| compound | case | method | remark | elastic constant C44 [GPa] | elastic constant C55 [GPa] | elastic constant C66 [GPa] |
|---|---|---|---|---|---|---|
| vacancy-compensated La-doped Pca2₁ Hf0.5Zr0.5O2, La on 12.5% of cation sites and vacancies on 3.12% of O sites | (001) film, 0% biaxial strain, Hf14Zr14La4O62 SQS cell, single domain, axis 1 = long axis, axis 3 ∥ P (fluorite reference) | r2SCAN | not checked against measurements | 71 | 57 | 76 |